| Formula | Case | Theory | Remark | Energy of the solute at its most stable segregation site minus that on a substitutional site in bulk TiSi2 [eV] |
|---|---|---|---|---|
| Si on the Ti site at the (101) twin boundary in C54 TiSi2 | one antisite atom per 0.80 nm², with a the shortest axis and c the longest | DFT (PBEsol) | not checked against measurements | -0.48 |